Calculated properties

compound; symmetry; case; theory; remark; substitution energy E_sub [eV]
NbTi2SnS8; C2; In substituting for Ti (site 1 of 2), 1 in 8; r2SCAN; doubtful: it includes the strain energy of another functional's geometry; 2.82